## CdSn2I3Br3 (Cm)
rVV10 results
mean bond length at the I site for 3-fold coordination: 3.132 Å
mean bond length at the Br site for 3-fold coordination: 3.016 Å

## Ca2CdI2Br4 (C2/m)
r²SCAN+D3(BJ) results
mean bond length at the I site for 3-fold coordination: 3.053 Å
mean bond length at the Br site for 3-fold coordination: 2.882 Å